First-principles data

gaseous Ni(N(CH3)2)(tmeda)Cl, tmeda: tetramethylethylenediamine by PBE0-D3(BJ)//ωB97X-D3(BJ) => singlet energy relative to the triplet 23.9 kJ mol⁻¹
gaseous Ru(OH)F5 by r2SCAN-D4//ωB97X-D3(BJ) (remark: the singlet is spin-contaminated, so the true gap may be twice this; spin-contaminated) => singlet energy relative to the triplet 18.8 kJ mol⁻¹
gaseous Ni(Me-amd)Cl, Me-amd: N,N'-dimethylacetamidinate by PW6B95-D3(BJ)//ωB97X-D3(BJ) (remark: the singlet is spin-contaminated, so the true gap may be twice this) => singlet energy relative to the triplet 32.0 kJ mol⁻¹
gaseous RuH(OH)Cl4 by PW6B95-D3(BJ)//ωB97X-V (remark: the singlet is spin-contaminated, so the true gap may be twice this; a structure keeps a stray imaginary mode; spin-contaminated; a species has a lower, rearranged form) => singlet energy relative to the triplet 6.3 kJ mol⁻¹
gaseous Ni(CH3S)Cp by r2SCAN-D4//ωB97X-D3(BJ) (remark: the singlet is spin-contaminated, so the true gap may be twice this) => singlet energy relative to the triplet 29.0 kJ mol⁻¹
gaseous Re(SiClF2)Cl4 by ωB97M-V//ωB97X-D3(BJ) (remark: the singlet is spin-contaminated, so the true gap may be twice this; strong spin-orbit coupling is left out) => singlet energy relative to the triplet 29.5 kJ mol⁻¹
gaseous Mo(NH2)3Cl by PBE0-D3(BJ)//ωB97X-D3(BJ) => singlet energy relative to the triplet 20.5 kJ mol⁻¹